Simulation summary

MoF adsorbed on Mo(111) by rev-vdW-DF2 → nearest-neighbor distance from adsorbate Mo to surface Mo 2.45 Å, shortest adsorbate-to-substrate F–Mo bond distance 2.14 Å, length of the Mo–F bond in the adsorbed state 2.09 Å